Calculated properties

Compound & Symmetry & System & Functional & Calculated band gap [eV] \\
\hline
Pb$_{4}$SnS$_{4}$Se(010) slab & No. 44 & 5.9 Å slab & DFT-HSE06 & 1.97 \\
HfTiSSe$_{3}$ & No. 6 & freestanding sheet, 3-layer & HSE06+D3(BJ) & 0.56 \\
MoSTe & Imm2 & sheet, 2 layers & DFT-r2SCAN & 1.08 \\
intermetallic CoPd$_{3}$Ni$_{4}$(100) slab & No. 139 & 9.2 Å slab & DFT-HSE06 & 0.00 \\